r2SCAN+D3(BJ)-ATM predicts that orthorhombic HfTiMo2N2 [#74] has a volume of 12.4 Å³/atom.
PBEsol predicts that a Bi_Fe center in cubic Co2FeSi [#225] (with 25% bismuth) has a lattice constant a of 5.709 Å, a mean distance from the doped site to its 8 nearest neighbours of 2.588 Å and a change in volume per atom of 7.947 %.
LDA gives Ni3Sn-type UPt3 a net moment of 0.25 μB/atom.
PET-OMat-S (machine-learned potential) gives orthorhombic Fe5Co6Si [#71] a volume of 11.4 Å³/atom.
SOGGA gives a neutral V_Cs center (next to 3 Br and 3 Cl) in trigonal Cs3ClBr2 [#164] (24-atom host supercell, chemical potentials taken from the elemental phases) (remark: doubtful: it includes the strain energy of another functional's geometry) a defect formation energy of 4.86 eV.
HSE06 gives tetragonal BaGaAlS4 [#125] a computed band gap of 3.84 eV.
PBEsol+DMFT gives V substituting for Hf in Hf2Zr3TiN6 [C2/m] (1 in 6) a largest lasting moment of a d shell in the paramagnet of 1.645 μB and a largest instantaneous moment of a d shell of 2.286 μB.
CAM-B3LYP predicts that a neutral v_F center in trigonal CaInVF6 [#149] (supercell of 27 atoms) (remark: doubtful) has a computed widest gap near the Fermi level of 3.872 eV.
AM05 gives MgZr3O [Pm-3m] a computed gap between filled and empty levels of 0.000 eV.
PBEsol gives a H_F center in cubic ScF3 (1/24 substitution) a substitution energy of 5.10 eV.
HSE06 gives a neutral V_Y center in hexagonal MgYZn4 [#191] (36-atom host supercell, chemical potentials taken from the elemental phases) (remark: doubtful: it includes the strain energy of another functional's geometry) a defect formation energy of 3.27 eV.
PBEsol predicts that a neutral V_Te center (site 2 of 4) in orthorhombic Mg2Zn5Te7 [#44] (28-atom host supercell, chemical potentials taken from the elemental phases) has a defect formation energy of 3.20 eV.